Simulation summary

formula  space group  system  method  remark  result
PdCu₄Au  F-43m, #216  -  r2SCAN+SOC  -  density of states within about 0.2 eV of the Fermi energy 0.417 states/eV per atom
nickel monosilicide  P2₁3, #198  in the NiGe lattice  LDA  doubtful: the average over energy may be far from the value at the Fermi level itself, and can even change the other way  density of states within about 0.2 eV of the Fermi energy 0.381 states/eV per atom
LaYSi₂  Amm2, #38  -  TM  -  density of states within about 0.2 eV of the Fermi energy 0.720 states/eV per atom; avg. Fermi velocity vF 3.023 10⁵ m/s
Cd₃Ba₂Ge  R-3m, #166  -  HSE06  -  density of states within about 0.2 eV of the Fermi energy 0.574 states/eV per atom; Hill-averaged shear modulus GH 18.69 GPa; Hill-averaged Young's modulus 47.64 GPa; c11 64.08 GPa; c12 24.42 GPa; c13 22.86 GPa
AuSrBaGe  R3m, #160  -  HISS  -  density of states within about 0.2 eV of the Fermi energy 0.591 states/eV per atom; avg. Fermi velocity vF 3.507 10⁵ m/s
Mo₂BGe  P6₃/mmc, #194  -  PBEsol  -  density of states within about 0.2 eV of the Fermi energy 0.473 states/eV per atom; Hill-averaged shear modulus GH 105.4 GPa; Hill-averaged Young's modulus 273.5 GPa; c11 321.5 GPa; c12 133.3 GPa; c13 206.3 GPa
Al₄AsO₃  I4/mmm, #139  -  HSE06  -  density of states within about 0.2 eV of the Fermi energy 0.252 states/eV per atom
Ga₂VTa  Amm2, #38  biaxially strained by -0.8% in the (001) plane  MS-PBEl  -  density of states within about 0.2 eV of the Fermi energy 0.322 states/eV per atom; avg. Fermi velocity vF 3.724 10⁵ m/s; E(ε) − E(0) 1.704 meV per atom; average of the two in-plane principal stresses (tension taken as positive) -2.148 GPa
PdBaSb  P-6m2, #187  -  PBEsol  -  density of states within about 0.2 eV of the Fermi energy 0.706 states/eV per atom; avg. Fermi velocity vF 4.143 10⁵ m/s; Hill-averaged shear modulus GH 20.46 GPa; Hill-averaged Young's modulus 54.89 GPa; c11 104.1 GPa; c12 71.80 GPa
In2NAs  Pmc21  -  PBEsol  -  density of states within about 0.2 eV of the Fermi energy 0.072 states/eV per atom
YCaGe₂  Amm2, #38  -  LDA  -  density of states within about 0.2 eV of the Fermi energy 0.580 states/eV per atom; avg. Fermi velocity vF 3.599 10⁵ m/s
PtRh₂Nb₃  P4/mmm, #123  -  HSE12s  -  density of states within about 0.2 eV of the Fermi energy 0.671 states/eV per atom
Zr₂CO  R-3m, #166  uniaxial ε_[0001] = +1%, ε⊥ = 0  HSE06  -  density of states within about 0.2 eV of the Fermi energy 0.232 states/eV per atom; avg. Fermi velocity vF 7.316 10⁵ m/s; E(ε) − E(0) 1.308 meV per atom; axial stress under uniaxial loading (tensile positive) 3.393 GPa
Hf2Ta3Rh  R-3m  -  LAK  -  density of states within about 0.2 eV of the Fermi energy 0.334 states/eV per atom
Ti₂SiC  P4/mmm, #123  +0.5% [100] uniaxial strain  MS1  -  density of states within about 0.2 eV of the Fermi energy 0.149 states/eV per atom; E(ε) − E(0) 0.236 meV per atom; axial stress under uniaxial loading (tensile positive) 1.229 GPa
PtPd2Si2  P4/mbm  -  r2SCAN+rVV10  -  density of states within about 0.2 eV of the Fermi energy 0.165 states/eV per atom
PdTiZr  P4/nmm, #129  +1.6% (001) biaxial strain, out-of-plane dimension fixed  r2SCAN  -  density of states within about 0.2 eV of the Fermi energy 0.787 states/eV per atom; E(ε) − E(0) 8.127 meV per atom; average of the two in-plane principal stresses (tension taken as positive) 4.471 GPa
CuInGe  F-43m  -  PBEsol  -  density of states within about 0.2 eV of the Fermi energy 0.266 states/eV per atom; avg. Fermi velocity vF 9.210 10⁵ m/s; Hill-averaged shear modulus GH 2.37 GPa; Hill-averaged Young's modulus 7.03 GPa; c11 72.72 GPa; c12 69.99 GPa
GaIn₃N₂As₂  Amm2, #38  -  vdW-DF-cx  -  density of states within about 0.2 eV of the Fermi energy 0.163 states/eV per atom
PbSTe  P6₃mc, #186  in the SnSTe lattice  rVV10  -  density of states within about 0.2 eV of the Fermi energy 0.898 states/eV per atom
LaYCo  Immm  at 4 GPa  HSE06  doubtful: the average over energy may be far from the value at the Fermi level itself, and can even change the other way  density of states within about 0.2 eV of the Fermi energy 0.623 states/eV per atom
Y₄OS₃  Cmmm, #65  -  HSE06  -  density of states within about 0.2 eV of the Fermi energy 0.291 states/eV per atom; Hill-averaged shear modulus GH 62.32 GPa; Hill-averaged Young's modulus 156.1 GPa; Hill-averaged Poisson ratio 0.253; polycrystalline longitudinal sound velocity 6.093 km/s; transverse sound velocity vt of the polycrystalline aggregate 3.505 km/s
WNbMo4  P-3m1  -  r2SCAN+SOC  doubtful  density of states within about 0.2 eV of the Fermi energy 0.489 states/eV per atom
VTa₂MoC₂  Pm, #6  -  rev-vdW-DF2  -  density of states within about 0.2 eV of the Fermi energy 0.442 states/eV per atom